HfZrO4 (Pc), interstitial H next to interstitial O, polar orthorhombic phase, Hf and Zr in alternate (001) planes, charge -3, C1 symmetry, local vibrational mode: the highest of 4; HSE06 at r2SCAN's lattice; harmonic wavenumber (96-site cell, one k-point) 1663 cm-1